- Cu2CdSnO4 (space group C2/m), +0.75% biaxial strain parallel to (001): MACE-MPA-0 (machine-learned potential) strain-induced change in total energy 0.997 meV atom⁻¹, direction-averaged in-plane stress σip (positive for tension) 1.440 GPa
- zinc-blende SiGe (space group F-43m), +1.5% biaxial strain in the (001) plane, other dimensions held: PET-MAD-S 1.6 (machine-learned potential) strain-induced change in total energy 5.283 meV atom⁻¹, direction-averaged in-plane stress σip (positive for tension) 2.541 GPa